First-principles data

According to DFT (LDA), S substituting for Se (next to 1 Mn and 3 Sb) in MnSb4Se7 in C2/m (1 in 21) (remark: not the ground state) has a net spin magnetic moment per cell of 15 μ_B and a maximum local spin moment of 4.552 μ_B.
At the r²SCAN+D3(BJ) level, a neutral Nb_Bi center in tetragonal BiNbO₄ in I4₁/a, tetragonal (periodic cell with 24 atoms) shows a net spin magnetic moment per cell of 2 μ_B and a maximum local spin moment of 1.211 μ_B.